Simulation summary

scission of surface-bound CH3CH into surface-bound CH3 and CH on the Hf/N termination of HfN(100) by RPBE//rev-vdW-DF2 -> activation barrier from the adsorbed reactant 2.01 eV
a-InGaO (In:Ga = 1:5), O atom (neighbours Ga at 1.79 Å (which has 4 O), Ga at 1.93 Å (5 O), In at 2.17 Å (6 O)), defect-free, quenched sample 3, rearranged to a lower form, 1 eV broadening, energy scale calibrated to ZnO's measured peak by LAK with a full core hole on r²SCAN geometries (remark: such values missed their lab check; a learned potential made the glass) -> onset of the O K-edge absorption (where the cross-section reaches 0.25 Mb) 532.36 eV, centroid of the O K-edge absorption (over 528 to 548 eV) 538.75 eV, peak energy of the O K-edge absorption (1st of 3 peaks) 534.1 eV, peak energy of the O K-edge absorption (2nd of 3 peaks) 537.9 eV, peak energy of the O K-edge absorption (3rd of 3 peaks) 541.3 eV
α-gallium oxide, Li substituting for Ga by DD-RSH-CAM (remark: the host's gap may be too wide) -> transition level above valence band (+3/0) 1.65 eV, transition level below conduction band (+3/0) 4.24 eV, transition level above valence band (0/-2) 2.32 eV, transition level below conduction band (0/-2) 3.57 eV
amorphous mixed oxide of indium, gallium and zinc in the atomic proportions 10:1:1, O atom (bonded to 4 In; 3.28 Å from the defect) at an O vacancy with one H 2.5 Å away (charge -1; as H on metal; the missing O was bonded to 2 In and 1 Ga; the metals nearest to the vacant site are In at 1.4 Å, Ga at 1.6 Å, In at 2.2 Å, In at 3.2 Å and In at 3.5 Å) by LAK on r²SCAN geometries (remark: such values missed their lab check; a learned potential made the glass; metals trap two of the electrons, and in HSE06 such forms are almost never as stable as charge +1) -> quadrupole coupling C_Q of ¹⁷O 0.75 MHz
BiSbTe3 (P2/m), interstitial Ni atom, an ordered alloy, with the pure elements as reservoirs by rev-vdW-DF2 with HSE06 band edges (remark: an unsure finite-size correction; a lower state may be missing; not checked against measurements) -> formation energy with Fermi level in mid gap 0.59 eV, most stable charge with Fermi level in mid gap 0.00 e
unfunctionalized AlN(10-10), ordered monolayer of the phosphonic acid C11H23O3P (R-PO(OH)2 → RPO3H* + H*, R = undec-10-enyl, H* on a surface anion), 3.24 molecules per nm², 1 per cell by rev-vdW-DF2 (remark: this kind of calculation missed its lab check; such changes were mostly too negative; protons moved, so the layer isn't quite the equation's product) -> change in work function on coating (the step in the vacuum level, with no band bending) 0.91 eV
amorphous mixed oxide of indium, gallium and zinc in the atomic proportions 1:1:2, Zn atom (bonded to 4 O; 3.33 Å from the defect) at an O vacancy (charge +2; the missing O was bonded to 1 In, 1 Ga and 1 Zn; nearest metals In at 2.2 Å, Ga at 2.3 Å, Zn at 2.4 Å, Zn at 3.2 Å and Zn at 3.3 Å) by LAK on r²SCAN geometries (remark: such values missed their lab check; a learned potential made the glass) -> quadrupole coupling C_Q of ⁶⁷Zn -12.9 MHz
solid Mn(C10H27Si3)(C9H21Si2) (C10H27Si3 has SMILES C[Si](C)(C)[C-]([Si](C)(C)C)[Si](C)(C)C, C9H21Si2 has SMILES C[Si](C)(C)C=C[CH-][Si](C)(C)C), molecular crystal, space group P-1, 2 formula units per primitive cell by r²SCAN+rVV10//rev-vdW-DF2 (remark: the same calculation in rev-vdW-DF2 missed its lab check on differences between like compounds) -> static sublimation energy (no vibrations) 138.6 kJ/mol, sublimation enthalpy at 298 K 135.6 kJ/mol
vapor-phase conversion of MoO2Cl2 and GeH3 into MoO2Cl and GeH3Cl by an abstraction mechanism by transition-state theory with Eckart tunneling on ωB97M-V//ωB97X-D3(BJ) (remark: not checked against measurements; part of the path wasn't followed, so the barrier may be higher; overstated, as the saddle lies below the reactants) -> log10 of the rate constant in cm³ molecule⁻¹ s⁻¹ (100 °C, high-pressure limit) -12.5, log10 of the rate constant in cm³ molecule⁻¹ s⁻¹ (200 °C, high-pressure limit) -12.8, log10 of the rate constant in cm³ molecule⁻¹ s⁻¹ (300 °C, high-pressure limit) -12.9, log10 of the rate constant in cm³ molecule⁻¹ s⁻¹ (400 °C, high-pressure limit) -13.0
the reaction ZnI* + H* → Zn* + HI* on Cu(111) by harmonic transition-state theory on optB88-vdW//rev-vdW-DF2 (remark: the same calculation in rev-vdW-DF2 missed its lab check on barriers; an adsorbate has partly split; only an estimate, as no saddle converged) -> log10 of the forward rate constant in s⁻¹ (200 °C, per site at unit coverages) -1.7, log10 of the forward rate constant in s⁻¹ (300 °C, per site at unit coverages) 1.1, log10 of the forward rate constant in s⁻¹ (400 °C, per site at unit coverages) 3.1
unfunctionalized Cu2O(111), ordered monolayer of the carboxylic acid C8H8O2 (R-COOH → RCOO* + H*, R = benzyl, H* on a surface anion), 3.23 molecules per nm², 1 per cell by optB88-vdW on rev-vdW-DF2 geometries (remark: not checked against measurements; a non-stoichiometric surface may be more stable; protons moved, so the layer isn't quite the equation's product; includes a rearrangement of the surface) -> reaction energy per molecule (from the uncoated surface and the gas, negative if favourable) -2.09 eV
bare TiN(100), Si atom (in SiH3; bonded to 3 H, and to N of the surface) of the adsorbed product of the step SiH3(NSi2H6) → SiH3* + NSi2H6*, coverage 0.86 per nm² by PBEsol ΔSCF on r²SCAN+rVV10 geometries (remark: not checked against measurements; the program warned about the relaxation's electronic state; the product may have lower forms) -> core-level Si 2p3/2 binding-energy shift (relative to Si bonded to 3 H and N in gaseous SiH3(NSi2H6), after adding the adsorbate-free surface's work function) -2.62 eV
SrTiO3 in the cubic Pm-3m structure with 4.17% of the O atoms replaced by H (2.1×10²¹ cm⁻³), periodic array of neutral dopants, at the undoped r2SCAN lattice, no spin-orbit coupling by TASK on r²SCAN geometries (remark: not checked against measurements) -> Fermi level above the conduction band edge 0.189 eV
SiH2CH3 adsorbed on Si-terminated NbSi2(10-12) precovered with 6.5 Br per nm², 1.53 nm² cell by optB88-vdW//rev-vdW-DF2 (remark: the same calculation in rev-vdW-DF2 missed its lab check on clean surfaces; the surface itself rearranges) -> formation energy (against CH4(g), SiH4(g) and H2(g)) 0.10 eV, change in adsorption energy from the clean surface (positive if weaker) 0.74 eV
ditungsten carbide (P-31m), Os substituting for W, rich limits set by the pure elements or spontaneous vacancies, ignoring other compounds by optB86b-vdW on r²SCAN geometries (remark: not checked against measurements) -> solution energy (W-rich, Os from bulk Os) 1.13 eV, solution energy (C-rich, Os from bulk Os) 1.05 eV
Hf0.5Zr0.5O2 in the tetragonal P42/nmc structure with 3.12% N and 3.12% F on the anion sublattice, stress-free, one quasi-random Hf16Zr16O60N2F2 cell by HSE06 (remark: not checked against measurements; the tetragonal cell is distorted, and is tetragonal only on average) -> shortest edge of the pseudocubic cell 5.086 Å, middle edge of the pseudocubic cell 5.097 Å, longest edge of the pseudocubic cell 5.222 Å
Ir(111)-(2×2)-O (θ = 1/4, fcc sites), Cl atom (in Cl2Ga; bonded to Ga, and to Ir of the surface) of reacted GaCl3 (split into Cl2Ga (on Ir) and Cl (on Ir)), coverage 0.98 per nm² by r²SCAN ΔSCF on r²SCAN+rVV10 geometries (remark: its lab check passed, but had no case like this; other products may be lower) -> core-level Cl 2p3/2 binding energy (from the Fermi level, calibrated to one measured line) 198.04 eV
C at the asymmetric 61.9° grain boundary (1 -5 5)/(-7 -1 1) (Σ17) in fluorite CoSi2, lowest arrangement found, 3.96 solute atoms per nm² by RPBE (remark: not checked against measurements; a lower structure may exist) -> segregation energy from its most stable site in bulk CoSi2 (negative if bound) (mean per solute atom) -1.22 eV
interstitial H near the interface of Al2O3 on Si(001), 0.8 Å into the amorphous Al2O3 from interface 2, the lower (001) face of Si against Al2O3, bonded to 1 O at charge +1, bonded to 1 Si at charge -1 by HSE06 (remark: one site in one model) -> net spin moment (charge state +1) 0.00 μB, length of the H atom's shortest bond, to O (charge state +1) 0.999 Å, intrinsic atomic orbital (IAO) charge of the H atom (charge state +1) 0.40 e
ζ-niobium pentoxide, Cd substituting for Nb by HSE06 -> distance from the Cd atom to its nearest neighbour, O (charge -3) 2.13 Å, displacement of the Cd atom from the lattice site (charge -3) 0.08 Å
polar Pca2₁ phase of HfO2 with 3.12 cat.% Mg and 6.25 cat.% Ta, stress-free, one quasi-random Hf29Ta2MgO64 cell, uniform polarization reversal with oxygen crossing the cation planes, through Pbcm by r²SCAN+rVV10 -> mean travel of the anions relative to the cations 0.694 Å, effective charge of an anion over its travel -2.03 e
ZrSiO4 (I41/amd), Y on Zr's site next to a vacancy of O, charge 0, spin 1/2, about Cs symmetry, nucleus: Zr with 8 O at 2.11 to 2.28 Å, 3.66 Å from the atom with the most spin by DD-PBE0 on HSE06 geometries (remark: this charge is never the stable one; the isotropic part is numerically unsure by about 3 MHz; the isotropic part lacks core polarization) -> isotropic ⁹¹Zr hyperfine coupling a -15.8 MHz
amorphous SiOₓ with x = 1.75 (modelled as Si40O70), one HF molecule, at one cell's lowest site, centred 2.53 Å from the nearest atom of the undisturbed glass, closest contact H to O 1.64 Å by PBE0-D3(BJ) on r²SCAN+rVV10 geometries (remark: not checked against measurements; the glass is a bond-switching model) -> solution energy (from the free gas, negative if bound) -0.48 eV
monoclinic hafnium oxide (P2_1/c), Ti substituting for Hf neighboring Sr substituting for Hf, in its lowest form at each charge by HSE06 (remark: the pair may not be bound; the supercell may bias an open shell's anisotropy; not checked against measurements) -> change in formation energy at a hydrostatic volume change of -1.5% (charge -3, Fermi level at the valence band top) 308 meV, change in formation energy at a hydrostatic volume change of +1.5% (charge -3, Fermi level at the valence band top) -280 meV, change in formation energy at -2% biaxial strain in the (001) plane (charge -3, Fermi level at the valence band top) 663 meV, change in formation energy at +2% biaxial strain in the (001) plane (charge -3, Fermi level at the valence band top) -573 meV, change in formation energy at -1% strain under uniaxial stress along [100] (charge -3, Fermi level at the valence band top) 199 meV, change in formation energy at +1% strain under uniaxial stress along [100] (charge -3, Fermi level at the valence band top) -205 meV
amorphous mixed oxide of indium, gallium and zinc in the atomic proportions 1:4:1, Ga atom (bonded to 6 O; 3.47 Å from the defect) at interstitial H (charge +1; as a hydroxyl; nearest metals Ga at 2.3 Å, In at 2.8 Å, Ga at 3.0 Å, Zn at 3.1 Å and Ga at 3.2 Å) by LAK on r²SCAN geometries (remark: such values missed their lab check; a learned potential made the glass; includes a lasting rearrangement of the glass; the sign means little, as η is near 1) -> quadrupole coupling C_Q of ⁷¹Ga -17.9 MHz
Al3Ru2 (I4/mmm), vacancy-assisted Sn migration, starting from Sn on Ru's site and a vacancy of Ru, whose lowest pair has Sn moved to Al's site by RPBE on r²SCAN geometries (remark: not checked against measurements; an upper bound; activation energies built on it missed their lab check) -> migration barrier (within the (001) plane) 3.32 eV, upper bound on the migration barrier (in all three dimensions) 6.00 eV, top of the highest hop in which the guest moves (above the lowest guest-vacancy pair) 2.36 eV
vacancy of In beside an adatom of H in free-standing monolayer InSe by rev-vdW-DF2 (remark: not checked against measurements) -> formation energy when neutral (from H2 gas and solid In) 1.80 eV
gas-phase protolysis Ru(dmpd)2 + CH3OH → Ru(CH3O)(dmpd) + Hdmpd, Hdmpd: 2,4-dimethyl-1,3-pentadiene, dmpd: 2,4-dimethylpentadienyl by PW6B95-D3(BJ)//ωB97X-D3(BJ) (remark: the same calculation in ωB97M-V missed its lab check on activation energies; the saddle lies below the separated products) -> activation enthalpy at 298 K (from separated reactants, singlet path) 68.7 kJ/mol
the gas-phase dissociation Cr(OAc)3 → Cr(OAc)2 + OAc by r²SCAN-D4//ωB97X-D3(BJ) (remark: not checked against measurements) -> bond dissociation energy at 0 K 3.70 eV
α-cristobalite SiO2(101) with a single-silanol density of 4.9 nm⁻², band of the O-H stretch of weakly hydrogen-bonded OH bonded to Si (the 3rd highest in wavenumber of 3 such; one mode per cell) at the reacting site after the step O-H* + HfI4 → O-HfI3* + HI, 1.6 nm² cell by r²SCAN+rVV10 (remark: the product may have lower forms) -> mean length of the stretching bonds 0.969 Å, Cartesian force constant between the bond's two atoms (along the bond) 44.8 eV/Å², hydrogen-bond length from H to I 2.60 Å
amorphous InGaZnO4, one Kr atom, at one cell's lowest site, centred 1.67 Å from the nearest atom of the undisturbed glass, closest contact Kr to O 2.75 Å by PBE0-D3(BJ) on r²SCAN+rVV10 geometries (remark: not checked against measurements; a learned potential made the glass; bonds of the glass change; the energy may include a settling of the glass) -> solution energy (from the free gas, negative if bound) 1.69 eV
reaction Mo((CH3)3CNH)((CH3)3CN)(NH)* → Mo((CH3)3CNH)((CH3)3CN)N* + H* on Mo/N-terminated β-Mo2N(001) by rev-vdW-DF2 -> N-H distance in the transition state (breaking bond) 1.41 Å, magnitude of the transition state's imaginary frequency (rigid slab) 1266 cm-1, net Bader charge on the adsorbate in the transition state -1.09 e, zero-point correction to the forward barrier -0.17 eV